Computed values

We ran DFT-r2SCAN on LaPd2Cd3 (P6/mmm) and found that its shear modulus is 26 GPa and its Young's modulus is 71 GPa.